Computed values

Q: What does r2SCAN ΔSCF on r2SCAN+rVV10 geometries give for a surface F atom (bonded to Al; 0.1 Å below the adsorbate-free surface's top heavy atom; one of 3 alike) beside reacted HBr (split into Br (on Al) and H (on F)) on F-covered AlN(0001) (3 F per 4 topmost Al) (adsorbed at an areal density of 1.00/nm²) (remark: its lab check passed, but had no case like this; the slab has an unscreened polarization field; the slab's own field lowers the top's lines by roughly 0.55 eV against the substrate's; other products may be lower)?
A: The F 1s binding energy (referenced to the vacuum level of the adsorbate-free surface, calibrated to one measured line) is 690.46 eV.

Task: estimate the r2SCAN ΔSCF result for B_N-Mg_B in h-BN (space group P6₃/mmc, No. 194) (at the measured lattice, charge -1, atom: B with 3 B at 1.62 to 1.87 Å, part of the defect) (remark: such values missed their lab check, which had only other elements).
Answer: binding-energy shift of the B 1s photoemission peak from its position in the defect-free material -3.69 eV, initial-state component of the boron 1s XPS chemical shift, referenced to the defect-free host -2.72 eV and core-hole screening component of the boron 1s XPS chemical shift vs. the defect-free crystal -0.97 eV

Q: What does ωB97M-V/SMD//B3LYP-D4 give for the first transition state in the aqueous cleavage of the Si-Si bond of Si(OH)F-Si on an edge of a ten-atom cage cut from silicon and capped with H, as on a (100) face (a cluster model of silicon) by HF with H3O⁺ (3 further explicit waters, etchant at 1 mol/L, its parts already together, associative path; at this point: Si-F forms and H transfer)?
A: The Wiberg bond index of the Si–Si bond to the leaving group is 0.94, the IAO partial charge of the central Si is 1.08 e, the q_IAO(leaving Si) is 0.00 e and the Wiberg bond order of the Si–F bond being formed is 0.16.

Q: What does r2SCAN with semicore states give for an In atom (bonded to 5 O at 2.08 to 2.15 Å) in amorphous InZnO_x (In/Zn = 5/1) (quenched sample no. 4, free of defects) (remark: such values missed their lab check, which had only other elements; a learned potential made the glass)?
A: The ¹¹⁵In quadrupolar coupling constant C_Q is 213 MHz.

Q: What does r2SCAN+rVV10 give for gadolinium-doped ZrO₂ in the polar Pca2_1 phase, Gd on 12.5% of cation sites with compensating V_O on 3.12% of O sites (epitaxially strained to the (001) plane of the polar phase at 0% biaxial strain, in its own lowest-energy orientation, single Zr₂₈Gd₄O₆₂ SQS)?
A: The mean Bader charge on Gd atoms is 2.21 e, the mean Bader charge on Zr atoms is 2.68 e and the mean Bader charge on O atoms is -1.35 e.

Q: What does DFT-r2SCAN give for N_O in theta-Al₂O₃ (space group C2/m, No. 12) (at the O site with 4 Al neighbors (average distance 1.93 Å), spin moment 1 μB in the 0 charge state and 0 μB in the -1 charge state, with the 0 charge state in a metastable structure) (remark: this method missed its lab check)?
A: The ε(0/−1) − E_v is 1.16 eV and the E_c − ε(0/−1) is 4.41 eV.

Task: estimate the RPBE//r2SCAN+rVV10 result for the ligand transfer F* + SiF2Cl2 → Cl* + SiF3Cl, which hands Cl to a top Li atom (originally bonded to 5 F) on (100) facet of LiF (in-plane supercell area: 1.18 nm2) (remark: not checked against measurements).
Answer: binding energy of the reactant on the surface before reaction (negative if bound) 0.24 eV, net reaction energy including product desorption, relative to the separated reactants -0.02 eV, final-state energy before desorption, relative to the separated reactants 0.24 eV and desorption energy of the gaseous reaction product -0.26 eV

Task: estimate the PBEsol ΔSCF on r2SCAN geometries result for an O atom (bonded to 2 Hf at 2.02 to 2.05 Å and 1 Y at 2.27 Å; bonded to the added Y; 4.8 Å into the monoclinic HfO2(001) from the electrode's outer plane) at Y on Hf's site (2.9 Å into the monoclinic HfO2(001) from the electrode's outer plane) in a stack of Ti₃AlC–monoclinic HfO₂–Ti₃AlC junction with all three layers (001)-oriented (remark: atoms' shifts narrowly missed their lab check; one small model of the interface; the stack's own moments are left out; the shift's zero is unsure by a few tenths of an eV).
Answer: BE(O 1s) − mean BE(O 1s in defect-free monoclinic HfO₂(001), 3–5.5 Å from the metal) -0.53 eV, initial-state O 1s binding-energy shift with respect to the mean peak position 3–5.5 Å from the metal in monoclinic HfO₂(001) without the defect -0.58 eV and final-state contribution to the O 1s core-level shift relative to the average line 3 to 5.5 Å from the metal in defect-free monoclinic HfO₂(001) 0.05 eV

Q: What does DD-PBE0 on r2SCAN geometries give for interstitial Rh in amorphous Ga₂O₃ (q = 0, average of the lowest-energy sites of the cells) (remark: not checked against measurements; a learned potential made the glass; charge or spin leaves the guest in some cells; an electronic state is unsure; this method may prefer other sites)?
A: The solution energy relative to an isolated Rh atom is -2.44 eV.

Q: What does DFT-r2SCAN give for Ca diffusing by the vacancy mechanism in N1 Ti2 (space group P4₂/mnm, No. 136) (Ti-site substitutional–vacancy pair, vacancy also on the Ti site) (remark: not checked against measurements)?
A: The solute–vacancy binding energy (positive = attractive) is 0.35 eV.

Task: estimate the DFT-HSE06 result for defect complex of N_O and H near the interface of amorphous Al₂O₃ on amorphous InGaZnO₄ (in the amorphous InGaZnO₄, 6.5 Å away from interface 1) (remark: one site in one model; the passivant doesn't stay bonded at the defect).
Answer: M_tot (spin) for charge state +3 1 μB and largest atomic Hirshfeld spin population, on N, charge state +3 0.60 μB

Task: estimate the r2SCAN with semicore states result for an O atom (bonded to 1 In, 2 Ga and 1 Zn at 1.89 to 2.18 Å) in amorphous In-Ga-Zn oxide (In:Ga:Zn = 2:3:1) (defect-free, quenched sample 7) (remark: such values missed their lab check; a learned potential made the glass; the sign means little, as η is near 1).
Answer: oxygen-17 quadrupolar coupling C_Q 2.10 MHz

Task: estimate the harmonic transition-state theory on rev-vdW-DF2 result for the reaction O2* → 2 O* on Al-terminated D023-ZrAl3(110) (remark: this method missed its lab check on barriers; it probably has a faster way to split; no saddle, as the path falls straight to the products; a reactant or product has no intact minimum).
Answer: log10(k_rev/s⁻¹) at 300 °C, per site at unit coverages -33.0

Q: What does RPBE//r2SCAN+rVV10 give for the reaction SiH2Cl2 → SiH2Cl* + Cl* (dissociative adsorption) on Nb(110) surface, no adsorbates or surface termination groups (1.23 nm² simulation cell) (remark: not checked against measurements)?
A: The ΔE_rxn from the separated reactants to the product, at the most favourable site found is -2.53 eV.

Q: What does optB88-vdW//rev-vdW-DF2 give for the dissociation of adsorbed PF into adsorbed F and P on Al/Ru-terminated RuAl(110) (remark: not checked against measurements)?
A: The reaction energy at infinite separation of the adsorbed species is -0.62 eV.

Task: estimate the r2SCAN ΔSCF on r2SCAN+rVV10 geometries result for a C atom (in C2H5Zn; bonded to 2 H, C and Zn) of the adsorbed product of the step S-H* + ZnEt2 → S-ZnEt* + C2H6 on zinc-blende ZnS(110) surface with one H₂S for every top-layer Zn, a third of them dissociated into SH and H (adsorbed at an areal density of 0.82/nm²) (remark: not checked against measurements; the surface is metastable, as it has a lower form; the product may have lower forms).
Answer: C 1s BE shift from C bonded to 2 H, C and Zn in gaseous ZnEt2 -1.99 eV, initial-state contribution to the C 1s core-level shift relative to C bonded to 2 H, C and Zn in gas-phase ZnEt2 -0.59 eV and final-state (screening) part of the C 1s shift (relative to C bonded to 2 H, C and Zn in gaseous ZnEt2) -1.40 eV

Task: estimate the DD-r2SCAN result for interstitial B in α-quartz SiO2 (space group P3221) (net spin 1 μB at charge 0 and 0 μB at charge -1, in a metastable form at charge -1) (remark: one charge is never the lowest (negative U); a lower electronic state was found; such values missed their lab check).
Answer: vertical emission energy for radiative electron capture at charge state 0 0.35 eV, vertical optical ionization energy, electron to the conduction band, initial charge state -1 5.33 eV, E_em for hole capture at q = -1 (vertical, if radiative) 5.25 eV and vertical photoionization energy for hole emission from charge state 0 10.24 eV

Task: estimate the optB88-vdW//rev-vdW-DF2 result for the decomposition of adsorbed SiH₃Cl to adsorbed SiH₃ and adsorbed Cl on silicon-terminated HfSi(210) (indexed with b < c < a) (remark: not checked against measurements).
Answer: reaction energy at infinite separation of the adsorbed species -0.48 eV

Task: estimate the rev-vdW-DF2//r2SCAN+rVV10 result for the etch step (*Ge)Ge(OH)3 + H2O(g) → *GeH + Ge(OH)4(g) (H2O breaking the last Ge-Ge back bond; once the site has reacted with 2 H2O) on hydrogen-terminated germanium (111) with one Ge-H bond per top-layer atom (lateral cell size: 1.25 nm²) (remark: r2SCAN+rVV10 missed its lab check on barriers; may include the relief of strain in an etched pit).
Answer: activation energy of the reverse reaction starting from the adsorbed products 1.32 eV

Q: What does transition-state theory with Eckart tunneling on r2SCAN-D4//ωB97X-D3(BJ) give for the gas-phase ligand-exchange reaction RuCl₄ + AlI₃ → RuCl₃I + AlClI₂ (remark: not checked against measurements; in ωB97M-V at 300 °C it's limited by collisions, so only an upper bound; a ground state's spin is unsure; overstated, as the saddle lies below the reactants)?
A: The log10 of the high-pressure-limit rate constant (cm³ molecule⁻¹ s⁻¹) at 100 °C is -9.7, the log10 of the high-pressure-limit rate constant (cm³ molecule⁻¹ s⁻¹) at 200 °C is -9.7, the log10 of the high-pressure-limit rate constant (cm³ molecule⁻¹ s⁻¹) at 300 °C is -9.7 and the log10 of the high-pressure-limit rate constant (cm³ molecule⁻¹ s⁻¹) at 400 °C is -9.7.

Q: What does LAK on r2SCAN geometries give for an O atom (bonded to 3 Ga; 2.53 Å from the defect) at an O vacancy holding one H (charge -1; as H on metal; the missing O was bonded to 3 Ga; nearest metals Ga at 1.4 Å, Ga at 1.9 Å, Ga at 2.0 Å, Ga at 3.2 Å and Ga at 3.5 Å) in amorphous InGaO_x (In/Ga = 1/5) (remark: such values missed their lab check; a learned potential made the glass; metals trap two of the electrons, and in HSE06 such forms are almost never as stable as charge +1)?
A: The oxygen-17 quadrupolar coupling C_Q is 3.38 MHz.

Task: estimate the DFT-PBEsol result for strontium-doped monoclinic HfO₂, S.G. P21/c, 3.12% cation-site doping, O-site vacancies 1.56% compensating and 1.56% uncompensated (fully relaxed, single Hf₃₁SrO₆₂ SQS) (remark: not checked against measurements).
Answer: energy difference from the polar Pca2_1 phase, E − E(Pca2_1) -42.3 meV per formula unit

Q: What does DFT-HSE06 give for O_C-Ti_Si in 4H-SiC (space group P6₃mc, No. 186) (minimum-energy configuration at every charge state) (remark: the spin is unsure; not checked against measurements)?
A: The ε(+1/0) − E_VBM at ΔV/V = -1.5% (hydrostatic) is 2.301 eV, the ε(+1/0) − E_VBM at ΔV/V = +1.5% (hydrostatic) is 2.218 eV, the defect level E(+1/0) − E_v, (001) biaxial strain of -2% is 2.009 eV, the defect level E(+1/0) − E_v, (001) biaxial strain of +2% is 2.326 eV, the ε(+1/0) − E_VBM for the lowest-energy orientation under [100] uniaxial stress at -1% strain is 2.134 eV and the ε(+1/0) − E_VBM for the lowest-energy orientation under [100] uniaxial stress at +1% strain is 2.243 eV.

Task: estimate the LAK on r2SCAN geometries result for an H atom (neighbours Ga at 1.60 Å (which has 3 O), Zn at 1.75 Å (3 O); nearest O at 2.67 and 2.68 Å) at interstitial H (charge -1; as H on metal; nearest metals Ga at 1.6 Å, Zn at 1.7 Å, Zn at 2.7 Å, Ga at 2.7 Å and Ga at 3.2 Å) in amorphous GaZnO_x (Ga/Zn = 1/1) (remark: such values missed their lab check, which had only other elements; a learned potential made the glass; usually not the lowest form at this charge; includes a lasting rearrangement of the glass).
Answer: NQCC C_Q for ²H 0.096 MHz and electric field gradient asymmetry parameter 0.12

Task: estimate the RPBE-D3//r2SCAN+rVV10 result for ZrCp(NMe2)3 adsorbed on hydroxylated wurtzite ZnO(0001), with 5.6 bridging OH per nm² (molecular adsorption, coverage 0.92 nm⁻²) (remark: not checked against measurements; partly dissociated, with a bond stretched by over 18%; the slab has an unscreened polarization field; a bond of the surface opens).
Answer: E_ads (negative for stable adsorption) -2.34 eV

Q: What does HISS give for H interstitial near the HfSiO₄–Si(001) interface (0.2 Å into the amorphous HfSiO4 from interface 1, the upper (001) face of Si against HfSiO4, bonded to 1 Hf + 1 Si at charge +1, bonded to 1 Si at charge -1, Fermi level at the VBM of Si, against H2 molecules) (remark: one site in one model; includes a wider rearrangement of the stack; not converged with the cell's size; not checked against measurements)?
A: The formation energy of the defect with charge q = +1 is -1.29 eV.

Q: What does RPBE ΔSCF on r2SCAN+rVV10 geometries give for a Cl atom (bonded to 3 Cu of the surface) of the adsorbed product of the step WCl5 → WCl4* + Cl* on adsorbate-free Cu (111) facet (adsorbed at an areal density of 1.14/nm²) (remark: not checked against measurements; may be in another magnetic state; the product may have lower forms)?
A: The ΔBE(Cl 2p3/2) vs. Cl bonded to H in HCl(g) (adsorbate-free surface work function Φ added) is -4.59 eV.

Task: estimate the ωB97M-V/SMD//B3LYP-D4 with no outer waters result for the aqueous [Fe(C₆H₄O₂)₂]²⁻ ion (square planar, quintet, ligand bound by 4 phenolic O; ligand, in any protonation state: catecholate).
Answer: IAO partial charge of Fe 1.33 e, mean intrinsic atomic orbital charge per catecholate ligand -1.67 e and atomic spin population of iron 3.72

Task: estimate the ωB97M-V/SMD//B3LYP-D4 result for Al–O cleavage of [Al(OH)₃-OSi(OH)₃]⁻(aq) by OH⁻(aq) (Al silicate cluster model) (explicit solvation by 3 extra waters, 1 molar etchant, hydrolytic mechanism) (remark: this method missed its lab check; continuum solvation is poor at so high a charge; includes the metal's uptake of water; the metal may hold too few waters; forms with a further bridge, which can be much lower, were left out).
Answer: Gibbs free energy of the product complex relative to the separated reactants at 25 °C 9.2 kJ mol⁻¹

Task: estimate the TASK result for one Si atom replacing C in the vicinity of the Al₂O₃/4H-SiC(0001) interface (interface 2: Al₂O₃ on the (0001̄) C-polar face of 4H-SiC, site 5.8 Å into the 4H-SiC, 4 Si neighbours) (remark: one site in one model; shallow levels aren't counted).
Answer: thermodynamically stable charge state with E_F at the 4H-SiC valence band maximum 1 e and lowest-formation-energy charge state at the 4H-SiC conduction band minimum 0.00 e

Task: estimate the DFT-r2SCAN result for Fd-3m Ge with [Mg_Ge] = 1.4×10²¹ cm⁻³ (3.12% of lattice sites) (periodic dopants in the neutral charge state, undoped r2SCAN lattice vectors, spin-orbit effects omitted, bottom of the conduction band taken at L) (remark: not checked against measurements).
Answer: energy shift upon doping of the lowest component of the split valence band maximum -0.854 eV, spectral weight (SW) of the lowest of the levels split from the top of the valence band 14 %, energy of the second-lowest VBM-derived level in the doped crystal relative to the undoped VBM 0.324 eV and share of the valence-band-edge spectral weight in the second-lowest split level 82 %

Task: estimate the r2SCAN on HSE06 geometries result for Al on Ge's site next to interstitial H in α-quartz GeO2 (space group P3121) (charge +1, spin 1/2, about C1 symmetry, nucleus: O with 1 Al at 1.69 Å and 1 Ge at 1.73 Å, 2.8 Å from the atom with the most spin) (remark: HSE06, which gave the structure, may spread the hole too far).
Answer: ¹⁷O quadrupolar coupling constant C_Q -5.01 MHz and Voronoi atomic spin population ρ 0.084 electrons